Simulation summary

Task: estimate the PW91 result for Nd2NiSi3 [P-6m2, hexagonal].
Answer: DOS within ~0.2 eV of EF 4.950 states/eV per atom, spin polarisation of the electronic states near the Fermi level 84.27 % and largest local magnetic moment (spin contribution) 3.159 μ_B

Q: What does r2SCAN+D3(BJ)-ATM give for VPtSSe3 [P3m1]?
A: The magnetization M is 0.2 μB/atom.